Computed values

crystal, space group, case, theory, remark, result
CrPd2Au, "P4/mmm, tetragonal", "nickel atom occupying a chromium lattice site, on 1 of 8 sublattice sites", DFT-PBEsol, doubtful, density of states within about 0.4 eV of the Fermi level 1.003 states/eV per atom; spin polarisation near the Fermi level 65.64 %; net spin moment of the cell 21.27 μB; largest spin moment on one atom 3.161 μB
Ti3MoSi4, "Cmc2_1, orthorhombic", "neutral interstitial boron, 32-atom host supercell", MS-PBEl, -, density of states within about 0.4 eV of the Fermi level 0.535 states/eV per atom
SrAg2Al3, "P6/mmm, hexagonal", "neutral interstitial xenon, 36-atom host supercell", DFT-PBEsol, -, density of states within about 0.4 eV of the Fermi level 0.300 states/eV per atom
Pd3ZnIn2, "P4/mmm, tetragonal", "platinum atom occupying a palladium lattice site (next to 4 In, 6 Pd and 4 Zn), on 1 of 12 sublattice sites", SOGGA, -, density of states within about 0.4 eV of the Fermi level 0.384 states/eV per atom